Calculated properties

Y2Si3O3N4 [P21], (10-1) surface
functional: DFT-r2SCAN
surface energy: 1.94 J/m²

Bi₅InZn₂(201̄) surface [#8]
functional: r2SCAN+rVV10
surface energy: 0.44 J/m²

antiperovskite OPbSr₃(110) surface
functional: DFT-r2SCAN
surface energy: 0.70 J/m²

Ni₅Si₂(001) surface [#66], no spin
functional: DFT-r2SCAN
surface energy: 2.14 J/m²